Computed values

BEEF-vdW run on Sr3PCl3 in Pm-3m finished: enthalpy of formation = -2.19 eV/atom
DFT (r2SCAN) run on Ni6Au3ZnCu2 in C2/m finished: near-Fermi-level density of states (DOS, window half-width ≈ 0.4 eV) = 0.878 states/eV per atom, spin polarization P close to the Fermi level = -59.84 %, maximum local spin moment = 0.570 μB
rVV10 run on Li2TeI3Br3 in #8 (remark: doubtful) finished: CBM effective mass = 0.60 m_0
DFT (r2SCAN) run on L12 TiPt3 in #221 finished: lowest optical-branch frequency at the BZ center (negative for an imaginary mode) = 100.6 cm⁻¹
DFT-PBEsol run on Sc2TiRu3Si3 in Amm2 finished: enthalpy of formation = -0.94 eV/atom
rev-vdW-DF2 run on Co3Ag2Cu in #12 (remark: doubtful: it includes the strain energy of another functional's geometry) finished: enthalpy of formation = 0.28 eV/atom
DFT-PBEsol run on AuSn2 in #166 finished: ab-plane electron-phonon resistivity at room temperature = 14.51 μΩ-cm, c-axis ρe-ph at room temperature = 18.68 μΩ-cm, electron-phonon coupling constant λ = 0.708, electron mean free path at room temperature = 6.840 nm; vs experiment: AuSn2 (Pbca): resistivity 33.3 μΩ cm (298 K)
MACE-MPA-0 (machine-learned potential) run on MgTaRu2 in #123 finished: compression modulus = 177 GPa
HSEsol run on AgCu8 in #139, ε_biax = +2.4% in the (001) plane finished: volume per atom = 12.2 Å3/atom
DFT (r2SCAN) run on AlGaZnO4 in R3m finished: volume per atom = 10.3 Å3/atom
DFT (r2SCAN) run on Sr4SbPBr2 in I-4m2, at 4 GPa (remark: doubtful) finished: ⟨ε∞⟩ = 6.149, direction-averaged n(0) = 2.480
SOGGA run on LiBa2NbO6 in #225 (remark: doubtful: a missing or small moment may come from starting with too little spin, or none) finished: enthalpy of formation = -2.38 eV/atom
r²SCAN+D3(BJ) run on Ba2OsBiO6 in #148 (remark: not the ground state) finished: net magnetization = 0.30 Bohr magnetons per atom
PET-OMat-S (machine-learned potential) run on Mn6Se4TeS in #8 (remark: without LO-TO splitting) finished: highest-frequency Γ mode without LO–TO splitting = 268 cm⁻¹
rVV10 run on InSbS3 in #36 finished: CBM effective mass = 0.32 m_0
DD-r²SCANH+SOC run on SrHfO3 in #63, ε_biax = +3% in the (001) plane finished: calculated energy gap = 5.62 eV; vs experiment: unstrained SrHfO3 (cubic perovskite, Pm-3m): band gap 6.1 eV
optB86b-vdW run on Pt3PdSi2 in Cm (remark: doubtful: it includes the strain energy of another functional's geometry) finished: enthalpy of formation = -0.65 eV/atom
DFT-PBEsol run on MgTiRhTl in F-43m (remark: without LO-TO splitting) finished: highest-frequency Γ mode without LO–TO splitting = 298 cm⁻¹
DFT-PBEsol run on NaZnSb in #194 finished: directionally averaged hole effective mass (harmonic mean) = 0.108 m_0, Hill-averaged shear modulus GH = 19.92 GPa, aggregate Young's modulus Y (VRH) = 49.18 GPa, C11 = 110.0 GPa, C12 = 38.86 GPa
SCAN run on PbZnS2 in #31, fixed HgZnS2 cell (remark: doubtful: a control may not isolate what it is meant to, or may not be quite as described) finished: calculated lowest direct bandgap = 1.542 eV
PET-MAD-S 1.6 (machine-learned potential) run on KIF2 in P63/mmc, -3% biaxial strain in the (10-10) plane finished: lowest optical-branch frequency at the BZ center (negative for an imaginary mode) = -40.81 cm⁻¹
DFT-PBEsol run on Mn6FeCoNi4 in #139 finished: enthalpy of formation = 0.07 eV/atom
r²SCAN+rVV10 run on NbSbO5 in #85 finished: enthalpy of formation = -2.08 eV/atom
SevenNet-0 (machine-learned potential) run on Sr2AgCuAs2 in #187 (remark: without LO-TO splitting) finished: highest-frequency Γ mode without LO–TO splitting = 178 cm⁻¹